First-principles data

r2SCAN+rVV10 predicts that the reaction In-O + NH3 → In-NH2 + H-O of one molecule with one In-O bond in amorphous InGaZnO4 (at one 2.14 Å bond picked as typical, with the attacked In bonded to 6 O, and the leaving O to 1 Ga and 2 In at angles of 120° and 131° to the bond) (remark: a learned potential made the glass; other bonds change too; rough, as the saddle's unstable mode wasn't resolved) has a ΔZPE‡ relative to the separated gas molecule and glass host of 0.05 eV.